Calculated properties

rigid-ion Morse (force field) predicts that trigonal TiZr2O6 [P-3m1] (at 3 GPa) has an average volume per atom of 11 Å3/atom.

DFT (PBEsol) predicts that monoclinic Ni5Pd2PtSi8 [Pm] (-4.5% biaxial strain in the (100) plane) has a DOS within ~0.4 eV of E_F of 0.279 states/eV per atom, a strain energy of 47.76 meV atom⁻¹ and an average of the two in-plane principal stresses (tension taken as positive) of -12.22 GPa.

HSEsol predicts that GeSi2O6 [C2] (+3% biaxial strain in the (001) plane) has a theoretical bandgap energy of 6.3 eV.

DFT (PBEsol) predicts that monoclinic ordered In0.375Ga0.625P [Pm] has an average volume per atom of 22 Å3/atom.

DFT-LDA predicts that tetragonal Pb2CaBaO6 [P4/mmm] (on the lattice of BaCaSn2O6) has a theoretical bandgap energy of 0.0 eV.

DFT (PBEsol) predicts that monoclinic BaSeO [Cc] (remark: doubtful) has a harmonic average of the effective mass of holes over crystal directions of 1.145 m₀.

DFT-LDA predicts that orthorhombic TaWSi [Cmcm] has a theoretical density of 14.18 g/cm^3, a mean nearest-neighbor separation of 2.621 Å, a lattice parameter a of 4.403 Å, a b-axis lattice constant of 9.143 Å, a c-axis length of 4.572 Å and an avg. NN distance at the Ta site (10 neighbors) of 2.783 Å.

PBE+U predicts that hexagonal Cr3Li2TeO8 [P6_3mc] has a heat of formation of -2.2 eV per atom.

DFT (PBEsol) gives infinite-layer CuCaO2 a DOS within ~0.2 eV of E_F of 0.172 states/eV per atom and a Fermi-surface average of v_F of 6.748 10⁵ m/s.

r2SCAN+rVV10 predicts that hexagonal ordered W0.5Mo0.5Se2 [P-6m2] (remark: doubtful: it includes the strain energy of another functional's geometry) has a heat of formation of -0.7 eV per atom.

When LiNbO3 (hexagonal, R3c) is measured, the formation enthalpy is -1365.2 kJ/mol (298 K). PBE+rVV10L predicts that paraelectric lithium niobate [R-3c] has a heat of formation of -2.5 eV per atom.

When unstrained ScN (Fm-3m) is measured, the band gap is 0.9 eV. RPBE gives rock-salt scandium nitride [Fm-3m] (+2% uniaxial strain along [001]) (remark: doubtful: so small a gap may close between the k-points) a theoretical bandgap energy of 0.0 eV.